wurtzite aluminum nitride in P6_3mc, defect pair of substitutional Y on the Al site and a missing N atom, charge -1, spin 1, about Cs symmetry, nucleus: N with 4 Al at 1.86 to 1.95 Å, 3.65 Å from the atom with the most spin, mean of 2 alike by r²SCAN on HSE06 geometries (remark: the ground state is unsure) → ¹⁴N quadrupole coupling constant e²qQ/h 0.13 MHz, local spin population from Voronoi analysis 0.062 electrons